Calculated properties

With hybrid DFT (HSE06), we obtain for trigonal SrGdAu2Ga2 (P-3m1, No. 164) a theoretical VBM–CBM gap of 0.00 eV. Calculations on Zr4Nb3 (I4/mmm) with DFT-PBEsol yield a theoretical VBM–CBM gap of 0.00 eV. Calculations on triclinic SnB2ZrS3O3 (P1, No. 1) with hybrid DFT (HSE06) yield a theoretical VBM–CBM gap of 2.91 eV. With hybrid DFT (HSE06), we obtain for Tl2SnPbTe3 (Cm) a theoretical VBM–CBM gap of 0.89 eV. With hybrid DFT (HSE06), we obtain for triclinic Pd3Ni3CuAu2In3 (P-1, No. 2) a theoretical VBM–CBM gap of 0.00 eV. With HSE12, we obtain for CuMnAs (P4/nmm) (-3% biaxial strain in the (001) plane, other dimensions held) (remark: not the ground state; doubtful: it relaxed to a cell whose proportions differ from the given one's by over 8%) a theoretical VBM–CBM gap of 0.00 eV. With hybrid DFT (HSE06), we obtain for orthorhombic SrYGa2 (Amm2, No. 38) a theoretical VBM–CBM gap of 0.00 eV. Calculations on orthorhombic Sr2ZnO3 (Immm, No. 71) with hybrid DFT (HSE06) yield a theoretical VBM–CBM gap of 3.79 eV. With HSEsol+SOC, we obtain for trigonal Ge3S3Se2Te (P3m1, No. 156) a theoretical VBM–CBM gap of 0.00 eV. Calculations on ellisite (Tl3AsS3) with hybrid DFT (HSE06) yield a theoretical VBM–CBM gap of 1.73 eV. Calculations on trigonal CsYHgF6 (P312, No. 149) ([0001] axis strained uniaxially by +1%) with HSE12+SOC yield a theoretical VBM–CBM gap of 5.91 eV. Calculations on tetragonal Na2AsF5 (I4mm, No. 107) with DFT-PBEsol yield a theoretical VBM–CBM gap of 4.99 eV. Calculations on tetragonal MgCN2 (magnesium carbodiimide) (I-4m2, No. 119) with hybrid DFT (HSE06) yield a theoretical VBM–CBM gap of 5.02 eV. With r2SCAN+rVV10, we obtain for monoclinic Cd4Hg2Se2TeS3 (C2, No. 5) a theoretical VBM–CBM gap of 0.59 eV. With r2SCAN0, we obtain for PbSnS2 (R-3m) (+1.5% biaxial strain in the (0001) plane, other dimensions held) (remark: doubtful) a theoretical VBM–CBM gap of 0.91 eV. In experiments on unstrained PbSnS2 (Pnma), the optical gap is 1.05 eV. With hybrid DFT (HSE06), we obtain for rhombohedral SnSi6C7 (R3m, No. 160) a theoretical VBM–CBM gap of 1.61 eV.